Computed values

crystal  symmetry  system  theory  remark  result  experiment
monoclinic Se₄Te₂V₃  #8  -  LDA  doubtful: it includes the strain energy of another functional's geometry  formation energy -0.59 eV per atom  -
HfTi3C2N2  P4mm  (110) surface, 4.4 Å film  HSE06  doubtful: it includes the strain energy of another functional's geometry  surface energy 1.62 J/m²  -
tetragonal NaBiTi₂O₆ (NBT)  #99  -  r2SCAN  -  lattice constant a 5.357 Å  -
KBr  R3m  -  HSE06  -  elastic constant C44 7.86 GPa; Poisson's ratio (Hill average) 0.281; longitudinal speed of sound in a polycrystal 2.980 km/s; transverse speed of sound in a polycrystal 1.646 km/s; elastic Debye temperature 163.6 K  KBr (Fm-3m): longitudinal speed of sound 3.08 km/s (298 K), Debye temperature 177 K (calorimetric, low-temperature limit); KBr (NaCl structure, Fm-3m): transverse speed of sound 1.685 km/s (polycrystal, derived from elastic constants and density, VRH average); KBr (rock salt, Fm-3m): Poisson's ratio 0.275 (300 K, Hill average of single-crystal constants, ultrasonic pulse)
NiAs-type cobalt monosulfide  #194  (101̄0) face, 11.4 Å thick film  HISS  -  calculated band gap 0.00 eV  -
tetragonal GaLa₂Ni₄Si₃  #115  neutral La on the Ni site (site 3 of 3), cell size N_atoms = 30  PBEsol  -  density of states within about 0.4 eV of the Fermi level 0.627 states/eV per atom  -
CsRbInBr5  Pmmm  -  B3LYP  -  volume 44.4 Å³ per atom  -
rhombohedral PtRu  #166  (101̄1) face, 9.3 Å thick film  PBEsol  -  calculated band gap 0.00 eV  -